First-principles data

compound  system  theory  remark  result
gaseous InI2  name: indium diiodide  r²SCAN-D4//ωB97X-D3(BJ)  not checked against measurements  vertical IE 8.11 eV; adiabatic IP 7.49 eV; adiabatic electron affinity (EA_a) 3.17 eV
gaseous CClBr3  name: tribromochloromethane  r²SCAN-D4//ωB97X-D3(BJ)  this method's mean absolute error is over its lab check's limit  vertical IE 9.85 eV
gaseous BMeCl  name: chloro(methyl)boron  ωB97M-V//ωB97X-D3(BJ)  not checked against measurements  vertical IE 7.90 eV; vertical electron affinity (VEA) 0.23 eV; adiabatic electron affinity (EA_a) 0.68 eV; negative-ion vertical detachment energy 1.22 eV
gaseous InMeF  name: fluoro(methyl)indium  ωB97M-V//ωB97X-D3(BJ)  not checked against measurements  vertical IE 8.19 eV; adiabatic IP 7.16 eV; vertical electron affinity (VEA) 1.58 eV; adiabatic electron affinity (EA_a) 1.91 eV; negative-ion vertical detachment energy 2.08 eV
gaseous Fe(CO)3  name: tricarbonyliron  PBE0-D3(BJ)//ωB97X-D3(BJ)  not checked against measurements  vertical IE 7.50 eV
gaseous GaMe(SMe)  name: (methanethiolato)(methyl)gallium  CCSD(T)//ωB97X-D3(BJ)  not checked against measurements  vertical IE 7.35 eV; adiabatic IP 6.42 eV; vertical electron affinity (VEA) 1.20 eV; adiabatic electron affinity (EA_a) 1.68 eV; negative-ion vertical detachment energy 2.02 eV
gaseous (SiMeCl2)2  name: 1,1,2,2-tetrachloro-1,2-dimethyldisilane  B2GP-PLYP-D3(BJ)//ωB97X-D3(BJ)  -  vertical IE 9.77 eV; adiabatic IP 9.03 eV; adiabatic electron affinity (EA_a) 0.49 eV
gaseous GaH2(NEtMe)  name: (ethylmethylamido)dihydridogallium  CCSD(T)//ωB97X-D3(BJ)  -  vertical IE 8.33 eV
gaseous AlCl2(StBu)  name: (tert-butanethiolato)dichloroaluminium  ωB97M-V//ωB97X-D3(BJ)  not checked against measurements  vertical IE 9.45 eV; adiabatic IP 8.92 eV; adiabatic electron affinity (EA_a) 0.94 eV; negative-ion vertical detachment energy 2.08 eV
gaseous SiMe3(NEtMe)  name: (ethylmethylamino)trimethylsilane  ωB97M-V//ωB97X-D3(BJ)  not checked against measurements  vertical IE 7.90 eV; adiabatic IP 7.44 eV
gaseous IrCp(CNMe)  name: (cyclopentadienyl)(methyl isocyanide)iridium  ωB97M-V//ωB97X-D3(BJ)  not checked against measurements; a ground state's spin is unsure  vertical IE 6.15 eV; adiabatic IP 5.96 eV; vertical electron affinity (VEA) 0.52 eV; adiabatic electron affinity (EA_a) 1.28 eV
gaseous TiCl3(NMe2)  name: trichloro(dimethylamido)titanium  PBE0-D3(BJ)//ωB97X-D3(BJ)  not checked against measurements  vertical IE 9.21 eV; adiabatic IP 8.59 eV; vertical electron affinity (VEA) 1.56 eV; adiabatic electron affinity (EA_a) 2.11 eV; negative-ion vertical detachment energy 2.51 eV
gaseous FeH(CO)4  name: tetracarbonylhydridoiron  ωB97M-V//ωB97X-D3(BJ)  not checked against measurements; far from the other functionals  vertical IE 8.06 eV; adiabatic IP 7.69 eV
gaseous MoO2(OiPr)  name: isopropoxodioxomolybdenum  r²SCAN-D4//ωB97X-D3(BJ)  not checked against measurements  vertical IE 8.56 eV; adiabatic IP 8.25 eV; vertical electron affinity (VEA) 1.32 eV; adiabatic electron affinity (EA_a) 1.56 eV; negative-ion vertical detachment energy 1.65 eV
gaseous SCl  name: sulfur monochloride  B2GP-PLYP-D3(BJ)//ωB97X-D3(BJ)  not checked against measurements  vertical IE 9.61 eV; vertical electron affinity (VEA) 2.24 eV; negative-ion vertical detachment energy 2.52 eV
gaseous LaI2  name: lanthanum diiodide  ωB97M-V//ωB97X-D3(BJ)  -  vertical IE 5.86 eV
gaseous TeH(OEt)  name: ethoxohydridotellurium  r²SCAN-D4//ωB97X-D3(BJ)  not checked against measurements  vertical IE 8.40 eV; adiabatic IP 8.05 eV; adiabatic electron affinity (EA_a) 0.95 eV; negative-ion vertical detachment energy 1.75 eV
gaseous GaH3(NHMe2)  name: (dimethylamine)trihydridogallium  PBE0-D3(BJ)//ωB97X-D3(BJ)  not checked against measurements  vertical IE 9.61 eV; adiabatic ionisation potential (AIP) for forming the cation as weakly bound fragments 7.98 eV
gaseous GeMe2  name: dimethylgermanium  B2GP-PLYP-D3(BJ)//ωB97X-D3(BJ)  not checked against measurements; a structure keeps a stray imaginary mode  vertical IE 8.24 eV; adiabatic IP 7.81 eV; vertical electron affinity (VEA) 0.41 eV; adiabatic electron affinity (EA_a) 0.50 eV
gaseous RhI2  name: rhodium diiodide  CCSD(T)//ωB97X-D3(BJ)  not checked against measurements; a ground state's spin is unsure  vertical IE 8.99 eV; IP_ad (cation rearranges during geometry optimization) 8.76 eV; adiabatic electron affinity (EA_a) 3.57 eV
gaseous Ge(NMe2)3  name: tris(dimethylamido)germanium  ωB97M-V//ωB97X-D3(BJ)  not checked against measurements  vertical IE 6.48 eV; adiabatic IP 5.60 eV; vertical electron affinity (VEA) 0.87 eV; adiabatic electron affinity (EA_a) 1.87 eV; negative-ion vertical detachment energy 2.49 eV
gaseous ScCl3(SMe2)  name: trichloro(dimethyl sulfide)scandium  ωB97M-V//ωB97X-D3(BJ)  not checked against measurements  vertical IE 10.70 eV; adiabatic IP 9.55 eV; vertical electron affinity (VEA) 0.26 eV; adiabatic electron affinity (EA_a) 0.91 eV; negative-ion vertical detachment energy 1.45 eV
gaseous NbOBr2  name: dibromooxoniobium  CCSD(T)//ωB97X-D3(BJ)  not checked against measurements  vertical IE 8.80 eV; adiabatic IP 8.48 eV; vertical electron affinity (VEA) 1.93 eV; adiabatic electron affinity (EA_a) 2.24 eV; negative-ion vertical detachment energy 2.43 eV
gaseous HfHCl3  name: trichlorohydridohafnium  r²SCAN-D4//ωB97X-D3(BJ)  not checked against measurements  vertical IE 11.23 eV; adiabatic IP 10.43 eV; vertical electron affinity (VEA) 0.57 eV; adiabatic electron affinity (EA_a) 0.99 eV; negative-ion vertical detachment energy 1.96 eV
gaseous THF  name: tetrahydrofuran  B2GP-PLYP-D3(BJ)//ωB97X-D3(BJ)  -  vertical IE 9.57 eV; adiabatic IP 9.32 eV
gaseous Cu(NH2)(acac)  name: (acetylacetonato)(amido)copper  r²SCAN-D4//ωB97X-D3(BJ)  not checked against measurements  vertical IE 7.68 eV
gaseous CuFCl  name: chlorofluorocopper  B2GP-PLYP-D3(BJ)//ωB97X-D3(BJ)  -  vertical IE 11.87 eV
gaseous TiCp(OMe)2  name: (cyclopentadienyl)dimethoxotitanium  PBE0-D3(BJ)//ωB97X-D3(BJ)  not checked against measurements  vertical IE 6.54 eV; adiabatic IP 6.37 eV
gaseous Si(vinyl)4  name: tetravinylsilane  CCSD(T)//ωB97X-D3(BJ)  not checked against measurements  vertical IE 9.85 eV; IP_ad (cation rearranges during geometry optimization) 7.78 eV
gaseous BMe(OEt)  name: ethoxo(methyl)boron  ωB97M-V//ωB97X-D3(BJ)  not checked against measurements  vertical IE 7.13 eV; adiabatic IP 5.42 eV; adiabatic electron affinity (EA_a) 0.20 eV; negative-ion vertical detachment energy 0.47 eV
gaseous SiPh(OMe)3  name: trimethoxy(phenyl)silane  ωB97M-V//ωB97X-D3(BJ)  not checked against measurements  vertical IE 9.13 eV; adiabatic IP 8.69 eV
gaseous Mo(Me-amd)2  name: bis(N,N'-dimethylacetamidinato)molybdenum  PBE0-D3(BJ)//ωB97X-D3(BJ)  not checked against measurements  vertical IE 5.69 eV; adiabatic IP 5.38 eV